free film of layered hexagonal (P63/mmc) ZnO, clean surfaces, from bulk and surface energies only | r2SCAN+rVV10 (remark: this method missed its lab check; rough under about 2 nm) | thickness below which it is more stable than the wurtzite (P63mc) phase (at that phase's density) 1.5 nm